ordered Al0.25In0.75Br3 [C2, No. 5]
functional: r²SCAN+D3(BJ)
hole mass (harmonic mean over directions): 1.625 m_e
energy of mixing from InBr3 and AlBr3 in the C2/m structure: 4.846 meV/atom